compound; symmetry; system; theory; result
BaHgAsH; P4/nmm; -1.5% biaxial strain in the (001) plane; DFT-LDA; "density of states within about 0.2 eV of the Fermi level 0.110 states/eV per atom; energy relative to the unstrained cell 1.680 meV/atom; mean in-plane stress, positive in tension -0.804 GPa"
intermetallic ZrTaNb; P3m1; -; GGA-PBEsol; "density of states within about 0.2 eV of the Fermi level 1.401 states/eV per atom; mean Fermi velocity 2.879 10⁵ m/s; shear modulus (Hill average) 36.79 GPa; Young's modulus (Hill average) 102.1 GPa; elastic constant C11 197.3 GPa; elastic constant C12 147.3 GPa"
MoRu3Al2; P4/mmm; -; HSE; "density of states within about 0.2 eV of the Fermi level 0.356 states/eV per atom; shear modulus (Hill average) 114.6 GPa; Young's modulus (Hill average) 297.6 GPa; elastic constant C11 345.8 GPa; elastic constant C12 199.1 GPa; elastic constant C13 177.6 GPa"
RuNi2Al3; P4/mmm; -; DFT-LDA; density of states within about 0.2 eV of the Fermi level 0.371 states/eV per atom